Calculated properties

Within GFN1-xTB (tight binding), Pb5HgSeTe5 (space group P3m1) is found to have an elastic modulus C<sub>44</sub> of 88.27 GPa, a ν (Hill average) of 0.299, a longitudinal acoustic velocity (polycrystalline average) of 3.948 km s⁻¹, a polycrystalline shear wave velocity of 2.112 km s⁻¹ and an elastic-constant Debye temperature T<sub>D</sub> of 228.9 K.

Within MACE-MPA-0 (machine-learned potential), LaAg4Al2 (space group I4/mmm) is found to have an elastic modulus C<sub>44</sub> of 22.48 GPa, a ν (Hill average) of 0.360, a longitudinal acoustic velocity (polycrystalline average) of 3.851 km s⁻¹, a polycrystalline shear wave velocity of 1.798 km s⁻¹ and an elastic-constant Debye temperature T<sub>D</sub> of 223.3 K.

Within SevenNet-0+D3(BJ) (machine-learned potential), the lithium scandium tin oxide LiScSn<sub>2</sub>O<sub>6</sub> (space group R3, No. 146) is found to have an elastic modulus C<sub>44</sub> of 69.77 GPa, a ν (Hill average) of 0.292, a longitudinal acoustic velocity (polycrystalline average) of 6.343 km s⁻¹, a polycrystalline shear wave velocity of 3.441 km s⁻¹ and an elastic-constant Debye temperature T<sub>D</sub> of 505.2 K.

Within MACE-MPA-0 (machine-learned potential), Pd2Au2Sn (space group P3m1) is found to have an elastic modulus C<sub>44</sub> of 2.21 GPa and a ν (Hill average) of 0.459.

Within PET-OMat-S (machine-learned potential), the thulium palladium platinum arsenide Tm<sub>2</sub>PdPtAs<sub>2</sub> (space group P-4m2, No. 115) is found to have an elastic modulus C<sub>44</sub> of 49.71 GPa, a ν (Hill average) of 0.334, a longitudinal acoustic velocity (polycrystalline average) of 3.908 km s⁻¹, a polycrystalline shear wave velocity of 1.951 km s⁻¹ and an elastic-constant Debye temperature T<sub>D</sub> of 235.3 K.

Within MACE-MPA-0 (machine-learned potential), intermetallic NiIr<sub>7</sub> (space group I4/mmm, No. 139) is found to have an elastic modulus C<sub>44</sub> of 212.2 GPa, a ν (Hill average) of 0.290, a longitudinal acoustic velocity (polycrystalline average) of 5.570 km s⁻¹, a polycrystalline shear wave velocity of 3.029 km s⁻¹ and an elastic-constant Debye temperature T<sub>D</sub> of 416.5 K.

intermetallic AgNi<sub>3</sub>Cu<sub>2</sub> (space group P-3m1, No. 164) (on the lattice of CoNi3Cu2) was studied in PET-OMat-S (machine-learned potential), where its elastic modulus C<sub>44</sub> equals 69.56 GPa, its ν (Hill average) equals 0.347, its longitudinal acoustic velocity (polycrystalline average) equals 6.016 km s⁻¹, its polycrystalline shear wave velocity equals 2.915 km s⁻¹ and its elastic-constant Debye temperature T<sub>D</sub> equals 437.1 K.

Within MACE-MPA-0 (machine-learned potential), LiIrSi2O6 (space group R3) is found to have an elastic modulus C<sub>44</sub> of 48.87 GPa, a ν (Hill average) of 0.357, a longitudinal acoustic velocity (polycrystalline average) of 6.414 km s⁻¹, a polycrystalline shear wave velocity of 3.026 km s⁻¹ and an elastic-constant Debye temperature T<sub>D</sub> of 492.4 K.

Within EAM (force field), intermetallic Ag<sub>4</sub>Ni<sub>5</sub> (space group I4/mmm, No. 139) is found to have an elastic modulus C<sub>44</sub> of 60.70 GPa, a ν (Hill average) of 0.361, a longitudinal acoustic velocity (polycrystalline average) of 3.919 km s⁻¹, a polycrystalline shear wave velocity of 1.826 km s⁻¹ and an elastic-constant Debye temperature T<sub>D</sub> of 254.1 K.

Cr4Mg2CAs (space group P-3m1) was studied in PET-OMat-S (machine-learned potential), where its elastic modulus C<sub>44</sub> equals 56.36 GPa, its ν (Hill average) equals 0.136, its longitudinal acoustic velocity (polycrystalline average) equals 5.011 km s⁻¹, its polycrystalline shear wave velocity equals 3.252 km s⁻¹ and its elastic-constant Debye temperature T<sub>D</sub> equals 443.8 K.

Within PET-OMat-S (machine-learned potential), GaAl<sub>6</sub>BN<sub>8</sub> (space group P3m1, No. 156) is found to have an elastic modulus C<sub>44</sub> of 104.7 GPa, a ν (Hill average) of 0.320, a Vickers hardness (empirical model) of 12.12 GPa, a longitudinal acoustic velocity (polycrystalline average) of 9.182 km s⁻¹, a polycrystalline shear wave velocity of 4.725 km s⁻¹ and an elastic-constant Debye temperature T<sub>D</sub> of 725.6 K.

Within PET-OMat-S (machine-learned potential), CdSn4Se5 (space group I4/mmm) is found to have an elastic modulus C<sub>44</sub> of 7.69 GPa, a ν (Hill average) of 0.310, a longitudinal acoustic velocity (polycrystalline average) of 3.399 km s⁻¹, a polycrystalline shear wave velocity of 1.784 km s⁻¹ and an elastic-constant Debye temperature T<sub>D</sub> of 197.7 K.

Within SevenNet-0 (machine-learned potential), the iridium nickel silver oxide IrNi<sub>2</sub>AgO<sub>6</sub> (space group R3, No. 146) is found to have an elastic modulus C<sub>44</sub> of 27.25 GPa, a ν (Hill average) of 0.369, a longitudinal acoustic velocity (polycrystalline average) of 4.381 km s⁻¹, a polycrystalline shear wave velocity of 1.997 km s⁻¹ and an elastic-constant Debye temperature T<sub>D</sub> of 298.7 K.

the magnesium silver tin selenide MgAg<sub>2</sub>SnSe<sub>4</sub> (space group I-42m, No. 121) was studied in PET-OMAD-S (machine-learned potential), where its elastic modulus C<sub>44</sub> equals 21.22 GPa, its ν (Hill average) equals 0.371, its longitudinal acoustic velocity (polycrystalline average) equals 3.615 km s⁻¹, its polycrystalline shear wave velocity equals 1.639 km s⁻¹ and its elastic-constant Debye temperature T<sub>D</sub> equals 184.1 K.

Fe2CrCSn (space group P4/mmm) was studied in PET-OMat-S (machine-learned potential), where its elastic modulus C<sub>44</sub> equals 75.71 GPa and its ν (Hill average) equals 0.223.

the nickel zinc arsenide Ni<sub>9</sub>ZnAs<sub>2</sub> (space group P4/mmm, No. 123) was studied in SevenNet-0 (machine-learned potential), where its elastic modulus C<sub>44</sub> equals 37.42 GPa, its ν (Hill average) equals 0.398, its longitudinal acoustic velocity (polycrystalline average) equals 4.794 km s⁻¹, its polycrystalline shear wave velocity equals 1.972 km s⁻¹ and its elastic-constant Debye temperature T<sub>D</sub> equals 295.1 K.

Within PET-OMat-S (machine-learned potential), intermetallic CoPt<sub>3</sub>Ni<sub>12</sub> (space group P4/mmm, No. 123) is found to have an elastic modulus C<sub>44</sub> of 120.3 GPa, a ν (Hill average) of 0.308, a longitudinal acoustic velocity (polycrystalline average) of 5.218 km s⁻¹, a polycrystalline shear wave velocity of 2.747 km s⁻¹ and an elastic-constant Debye temperature T<sub>D</sub> of 401.8 K.

intermetallic MoNi<sub>2</sub>Cu (space group I4/mmm, No. 139) was studied in MACE-MPA-0 (machine-learned potential), where its elastic modulus C<sub>44</sub> equals 130.1 GPa, its ν (Hill average) equals 0.317, its longitudinal acoustic velocity (polycrystalline average) equals 6.138 km s⁻¹, its polycrystalline shear wave velocity equals 3.174 km s⁻¹ and its elastic-constant Debye temperature T<sub>D</sub> equals 458.4 K.

Within PET-OMat-S (machine-learned potential), Ta4Pd (space group I4/m) is found to have an elastic modulus C<sub>44</sub> of 65.42 GPa, a ν (Hill average) of 0.374, a longitudinal acoustic velocity (polycrystalline average) of 4.116 km s⁻¹, a polycrystalline shear wave velocity of 1.845 km s⁻¹ and an elastic-constant Debye temperature T<sub>D</sub> of 237.8 K.

Within MACE-MPA-0+D3(BJ) (machine-learned potential), BaAl2SnO6 (space group R-3) is found to have an elastic modulus C<sub>44</sub> of 22.28 GPa, a ν (Hill average) of 0.322, a longitudinal acoustic velocity (polycrystalline average) of 6.199 km s⁻¹, a polycrystalline shear wave velocity of 3.174 km s⁻¹ and an elastic-constant Debye temperature T<sub>D</sub> of 433.7 K.

Within PET-OMAD-S (machine-learned potential), intermetallic Pt<sub>2</sub>Pb<sub>5</sub> (space group R-3m, No. 166) (on the lattice of Pt2Sn5) is found to have an elastic modulus C<sub>44</sub> of 30.14 GPa, a ν (Hill average) of 0.433, a longitudinal acoustic velocity (polycrystalline average) of 3.160 km s⁻¹, a polycrystalline shear wave velocity of 1.083 km s⁻¹ and an elastic-constant Debye temperature T<sub>D</sub> of 128.3 K.

Ta<sub>3</sub>Si<sub>5</sub>C<sub>8</sub> (space group P3m1, No. 156) was studied in MACE-MPA-0 (machine-learned potential), where its elastic modulus C<sub>44</sub> equals 56.75 GPa, its ν (Hill average) equals 0.310, its longitudinal acoustic velocity (polycrystalline average) equals 6.489 km s⁻¹, its polycrystalline shear wave velocity equals 3.402 km s⁻¹ and its elastic-constant Debye temperature T<sub>D</sub> equals 494.6 K.

Within PET-OMat-S (machine-learned potential), CoPtPdNi5 (space group P4/mmm) is found to have an elastic modulus C<sub>44</sub> of 117.7 GPa, a ν (Hill average) of 0.315, a longitudinal acoustic velocity (polycrystalline average) of 5.259 km s⁻¹, a polycrystalline shear wave velocity of 2.732 km s⁻¹ and an elastic-constant Debye temperature T<sub>D</sub> of 396.8 K.

Within SevenNet-0 (machine-learned potential), the barium manganese oxide BaMn<sub>4</sub>O<sub>7</sub> (space group P6<sub>3</sub>/m, No. 176) (remark: not the ground state) is found to have an elastic modulus C<sub>44</sub> of 27.81 GPa, a ν (Hill average) of 0.355, a longitudinal acoustic velocity (polycrystalline average) of 5.252 km s⁻¹, a polycrystalline shear wave velocity of 2.487 km s⁻¹ and an elastic-constant Debye temperature T<sub>D</sub> of 345.8 K.